Calculated properties

We ran rev-vdW-DF2//r2SCAN+rVV10 on AsH3/α-Al2O3(0001) (clean surface) (molecularly adsorbed at 0.73 per nm²) (remark: not checked against measurements) and found that its Ead (negative values indicate attraction to the surface) is -0.69 eV.